First-principles data

r2SCAN predicts that TaMo5 (C2/m, no. 12) has a ρλ along the worst axis of 8.60 ×10⁻¹⁶ Ω m².
r2SCAN predicts that La2AgAu3Ge4 (P-4m2) has a ρλ along the worst axis of 35.9 ×10⁻¹⁶ Ω m².
r2SCAN gives Ba2Mg12Pt7 (P-6, no. 174) a ρλ along the worst axis of 33.7 ×10⁻¹⁶ Ω m².
r2SCAN gives NiRh2Zn8 (Immm, no. 71) a ρλ along the worst axis of 24.0 ×10⁻¹⁶ Ω m².
r2SCAN gives Y3TiPt12 (P4/mmm, no. 123) a ρλ along the worst axis of 26.1 ×10⁻¹⁶ Ω m².
r2SCAN gives LuMn2 (Cmcm, no. 63) a ρλ along the worst axis of 34.6 ×10⁻¹⁶ Ω m² and a spin polarization of the current of 47 %.
r2SCAN gives MnFeNi4 (C2/m, no. 12) a ρλ along the worst axis of 11.1 ×10⁻¹⁶ Ω m² and a spin polarization of the current of 71 %.
r2SCAN predicts that WNi4Pt3 (C2/m, no. 12) has a ρλ along the worst axis of 18.7 ×10⁻¹⁶ Ω m².
r2SCAN gives Pd6InGe (P4/mmm, no. 123) a ρλ along the worst axis of 14.3 ×10⁻¹⁶ Ω m².
r2SCAN predicts that NbFeNiRh (Pmmm, no. 47) has a ρλ along the worst axis of 17.9 ×10⁻¹⁶ Ω m² and a spin polarization of the current of -48 %.
r2SCAN predicts that SrGa4Al3 (P4/mmm, no. 123) has a ρλ along the worst axis of 48.8 ×10⁻¹⁶ Ω m².
r²SCAN+rVV10 predicts that GeNbTe4 (Cmc21, no. 36) has a ρλ along the worst axis of 56.0 ×10⁻¹⁶ Ω m².
r2SCAN gives Sc3HfNi8 (R3m, no. 160) a ρλ along the worst axis of 18.6 ×10⁻¹⁶ Ω m².
r2SCAN predicts that MnRhAs2 (Pmn21, no. 31) has a ρλ along the worst axis of 22.9 ×10⁻¹⁶ Ω m² and a spin polarization of the current of 18 %.
r2SCAN gives Pt2Ge3 (R-3c, no. 167) a ρλ along the worst axis of 32.4 ×10⁻¹⁶ Ω m².
r2SCAN gives Sc5TiCo6 (Cmmm, no. 65) a ρλ along the worst axis of 17.0 ×10⁻¹⁶ Ω m² and a spin polarization of the current of 53 %.
r2SCAN gives W3Fe (Cmmm, no. 65) a ρλ along the worst axis of 26.8 ×10⁻¹⁶ Ω m².
r2SCAN gives Sc6Ru5Pt (Immm, no. 71) a ρλ along the worst axis of 10.5 ×10⁻¹⁶ Ω m².
r2SCAN gives Ti4GaC2 (Cmcm, no. 63) a ρλ along the worst axis of 22.7 ×10⁻¹⁶ Ω m².
r2SCAN gives LaPdSn2 (P21/m, no. 11) a ρλ along the worst axis of 33.7 ×10⁻¹⁶ Ω m².
r2SCAN predicts that ordered BaAg2In1.5Ga0.5 (P-4m2, no. 115) has a ρλ along the worst axis of 30.8 ×10⁻¹⁶ Ω m².
r2SCAN gives CaY2Rh3 (P4/mmm, no. 123) a ρλ along the worst axis of 13.5 ×10⁻¹⁶ Ω m².
r2SCAN gives LiY4Se5 (I4/m, no. 87) a ρλ along the worst axis of 27.3 ×10⁻¹⁶ Ω m².
r²SCAN+rVV10 predicts that RbLuCuTe3 (Cmcm, no. 63) has a ρλ along the worst axis of 350 ×10⁻¹⁶ Ω m².